First-principles data

## α-cristobalite SiO2(101) with 4.9 single silanols per nm², loss peak (mostly the O-H stretch of weakly hydrogen-bonded OH bonded to Si; the higher in wavenumber of 2 such) in the infrared difference spectrum (after less before, reacting groups only, field normal to the surface, 20 cm-1 line width) of the step Mo(CO)6 → Mo(CO)5* + CO, 1.6 nm² cell
r2SCAN+rVV10 results
remark: not checked against measurements; the product may have lower forms
IR intensity loss per cell (equivalent single line of the same peak height): 9.1 km/mol